Calculated properties

| Compound | Symmetry | Case | Theory | Lowest optical phonon at the zone centre (negative if imaginary) [cm⁻¹] |
|---|---|---|---|---|
| Ge3Si | P3m1, No. 156 | biaxially strained by +2.4% in the (0001) plane | DFT (PBEsol) | 50.20 |
| Al5P4As | I-4, No. 82 | - | PET-OMAD-S (machine-learned potential) | 128.4 |